Calculated properties

compound; space group; case; method; remark; E_surf [J m-2]
intermetallic CaAu2AgZn2; P-3m1, #164; (11-20) slab, 8.9 Å thick layer; HSE06 hybrid DFT; doubtful: it includes the strain energy of another functional's geometry; 0.9
Ta5W; Cmmm; (100) surface, 13.8 Å film; PET-OMat-S (machine-learned potential); -; 2.4
intermetallic Sc4PtAu2Zn; R-3m, #166; (11-20) slab, 11.7 Å thick layer; vdW-DF2; doubtful: it includes the strain energy of another functional's geometry; 1.0
Zr2CSi; Pmn21, #31; (100) slab, 9.6 Å thick layer; GGA-PBEsol; -; 1.8
Sc4Te4Se; C2/m; (110) surface, 15.1 Å film; r2SCAN meta-GGA; -; 1.0
intermetallic CaRhBi; Pnma, #62; (100) slab, 14.6 Å thick layer; HSE06 hybrid DFT; doubtful: it includes the strain energy of another functional's geometry; 0.8
intermetallic FeAu4; I4/mmm, #139; (101) slab, 8.4 Å thick layer; HSE06 hybrid DFT; doubtful: it includes the strain energy of another functional's geometry; 1.1
Li2BaSiTe4; I-42m, #121; (100) slab, 15.0 Å thick layer; HSEsol; doubtful: it includes the strain energy of another functional's geometry; 0.3